crystal & symmetry & theory & result \\
\hline
Au$_8$Mn$_3$Cu & C2/m, monoclinic & HISS & density of states within about 0.4 eV of the Fermi energy 0.279 states/eV per atom; degree of spin polarisation around E$_F$ -14.16 %; maximum local spin moment 4.574 μB \\
Sr$_4$Ag$_3$AuBi$_4$ & Cm, monoclinic & TASK & density of states within about 0.4 eV of the Fermi energy 0.031 states/eV per atom \\